Calculated properties

Within r2SCAN meta-GGA, rhenium diffusing by the vacancy mechanism in Nb₄N₃ (I4/mmm) (substituting for Nb, as a complex with a vacant Nb site) is found to have a QB(Re, TS) from Bader charge analysis of 0.50 e, a m_Re at the TS of 0.4 μB, a relaxation volume at the saddle point of -3.1 Å^3, a minimum Re-N distance at the transition state of 2.02 Å and a minimum Re-Nb distance at the transition state of 2.55 Å.
Within PBEsol on HSE06 geometries, a lithium substitutional on magnesium adjacent to a scandium substitutional on magnesium in B1 magnesium oxide (charge +1, spin 1/2, about Cs symmetry, nucleus: Li with 6 O at 1.95 to 2.32 Å, part of the defect, 2.32 Å from the atom with the most spin) (remark: HSE06, which gave the structure, may spread the hole too far) is found to have an isotropic HFCC of ⁷Li of -2.05 MHz, an axial component b of the ⁷Li hyperfine tensor (A∥ = A_iso + 2b) of 0.79 MHz, a CQ(⁷Li) of -0.04 MHz and a local spin population from Voronoi analysis of 0.001 electrons.
Within PBEsol ΔSCF on r2SCAN+rVV10 geometries, a Si atom (in Cl5Si2; bonded to 2 Cl and Si, and to Ge of the surface) of the adsorbed product of the step Ge-H* + Si2Cl6 → Ge-Si(SiCl3)Cl2* + HCl (SiCl3 = trichlorosilyl) on Ge(100)-(2×1), with one H on each dimer atom (coverage 0.78 per nm²) (remark: not checked against measurements; the product may have lower forms) is found to have a Si 2p3/2 core-level shift with respect to Si bound to 3 Cl and another Si in gaseous Si₂Cl₆ of -2.90 eV.
Within RPBE on r2SCAN geometries, an extra Be atom in amorphous Ni60Nb40 (relaxed from the largest voids, mean over sites) (remark: not checked against measurements; a learned potential made the glass) is found to have an E_sol vs. bulk Be of -0.34 eV.
Within r2SCAN meta-GGA, the F-decorated V_O near the interface of SiO₂ on the polar faces of 4H-polytype SiC (depth 2.6 Å from interface 1 into amorphous SiO₂, 4H-SiC Si face (0001)) (remark: one site in one model; the passivant doesn't stay bonded at the defect; not checked against measurements) is found to have a binding energy (positive if bound) relative to interstitial F 3.2 Å into the amorphous SiO2 (Fermi level at the CBM of 4H-SiC) of 2.01 eV.
substitutional Ag at the Ti site 1.1 Å below the Si/Ti-terminated Ti₅Si₃(0001) surface was studied in RPBE on rescaled rev-vdW-DF2 geometries (remark: the same calculation in rev-vdW-DF2 missed its lab check on pure metals), where its E_f(Ag_Ti) with respect to solid Ag and Ti equals 2.15 eV and its E_seg (vs. equivalent site 3.8 Å deep, negative when this site is preferred) equals -0.03 eV.
A C atom (in a molecule with no bond to the surface; bonded to H and 2 C; one of 5 alike) of intact adsorbed SiPh(OMe)3 on amorphous SiO2 with 4.1 OH per nm² (coverage 0.69 per nm²) was studied in HSE06 ΔSCF on r2SCAN+rVV10 geometries (remark: not checked against measurements; one small patch, and a learned potential made the glass; the surface is metastable, as it has a lower form), where its core-level C 1s binding-energy shift (relative to C bonded to H and 2 C in gaseous SiPh(OMe)3, a mean over 5 such atoms) equals -0.54 eV.
A freestanding 0.43-nm-thick (100)-oriented thin film of ditungsten nitride (I4₁/amd) (2-atomic-layer-thick film) was studied in RPBE on rescaled r2SCAN geometries (remark: this method missed its lab check on elements' work functions), where its electron work function equals 4.12 eV.
Si–N bond cleavage by F⁻ in the silicon nitride cluster model Si(NH₂)₂(OH)-NHSiH₃ in aqueous solution (associative pathway, 4 additional explicit waters, etchant concentration 1 mol/L) was studied in ωB97M-V/SMD//B3LYP-D4 (remark: this method missed its lab check; ωB97M-V's Si-N barriers are far below those from measured etch rates), where its gas-phase electronic contribution to the activation free energy at 25 °C equals -50.2 kJ mol⁻¹, its contribution of implicit solvation to the free energy of activation at 25 °C equals 46.3 kJ mol⁻¹, its ΔZPE term of the free-energy barrier ΔG‡ at 25 °C equals 7.4 kJ mol⁻¹, its thermal enthalpy part of the Gibbs energy barrier at 25 °C equals -6.8 kJ mol⁻¹ and its entropic contribution (−TΔS‡) to the Gibbs free energy of activation at 25 °C equals 68.1 kJ mol⁻¹.
Within r2SCAN-D4/SMD//B3LYP-D4, the aqueous cleavage of the Hf-N bond of Hf(OH)3-NH2 (a cluster model of the oxidised surface of a nitride of Hf) by water (3 further explicit waters, in pure water, hydrolysis) (remark: this method missed its lab check; the metal has fewer neighbors than in many solids, so may react far more easily than its film; the metal may hold too few waters; ωB97M-V's barriers on metals are below measured ones) is found to have a Gibbs free energy barrier at 25 °C (largest rise from the reactants or any preceding minimum) of 46.7 kJ mol⁻¹ and a log10(k_Eyring/s⁻¹) per bond at 25 °C in pure water of 4.6.
Within r2SCAN meta-GGA, an H on metal at an O vacancy holding one H (charge -1; with two electrons trapped on metals) in amorphous InGaZnO₄ cooled from the melt at 270 K/ps (remark: such values missed their lab check, which had only other elements; a learned potential made the glass; most sites may ionize in a larger cell; some sites aren't minima in HSE06; some sites include a lasting rearrangement of the glass; most sites are probably less stable than at charge +1) is found to have an avg. absolute ²H QCC (C_Q, 26 sites) of 0.067 MHz, a lowest absolute value of C_Q(²H) across 26 sites of 0.038 MHz, a largest absolute ²H quadrupole coupling constant C_Q among 26 sites of 0.100 MHz, a site-to-site variation in the absolute ²H quadrupole coupling constant C_Q (1σ, 26 sites) of 0.018 MHz and a site-averaged ²H quadrupolar coupling magnitude abs(C_Q) over 4 sites bonded to 1 Ga and 1 Zn of 0.068 MHz.
A titanium substitutional on silicon in nickel disilicide (Fm3̄m) was studied in r2SCAN meta-GGA (remark: not checked against measurements; the real crystal may never be dilute in its defects), where its formation energy above that of the most favorable Ti site, at the Si-rich extreme where the formation energy of a native defect falls to zero equals 0.73 eV.